{"compound": "W0.75Mo0.25B", "space_group": "I41/amd", "system": "random mixed crystal", "method": "DFT-r2SCAN", "formation energy [eV/atom]": -0.42}
{"compound": "Gd1.75La0.25CuO4", "space_group": "I4/mmm", "system": "random mixed crystal", "method": "DFT-r2SCAN", "formation energy [eV/atom]": -2.87}
{"compound": "bixbyite lutetium oxide", "method": "DFT-r2SCAN", "formation energy [eV/atom]": -3.86, "experimental value": "formation enthalpy = -448.9 kcal/mol (body-centred cubic, 298.15 K)"}
{"compound": "Pb0.867Zn0.133Te", "space_group": "Fm-3m", "system": "random mixed crystal", "method": "r2SCAN+rVV10", "formation energy [eV/atom]": -0.44}
{"compound": "Sc2CrC3", "space_group": "Pbam", "method": "DFT-r2SCAN", "formation energy [eV/atom]": -0.48}
{"compound": "Sc4Pd3Zn", "space_group": "P4/mmm", "method": "DFT-r2SCAN", "formation energy [eV/atom]": -0.79}
{"compound": "Na2SnBr6", "space_group": "P-31m", "method": "r2SCAN+rVV10", "formation energy [eV/atom]": -1.22}
{"compound": "Y1.25In0.75O3", "space_group": "Ia-3", "system": "random mixed crystal", "method": "DFT-r2SCAN", "formation energy [eV/atom]": -3.08}
{"compound": "AgGa0.5Al0.5O2", "space_group": "R-3m", "system": "random mixed crystal", "method": "DFT-r2SCAN", "formation energy [eV/atom]": -1.80}
{"compound": "Ti5TaC6", "space_group": "C2/m", "method": "DFT-r2SCAN", "formation energy [eV/atom]": -0.98}
{"compound": "HgTe0.886S0.114", "space_group": "F-43m", "system": "random mixed crystal", "method": "r2SCAN+rVV10", "formation energy [eV/atom]": -0.16}
{"compound": "thortveitite-type manganese pyrovanadate", "method": "r2SCAN+U", "formation energy [eV/atom]": -2.33}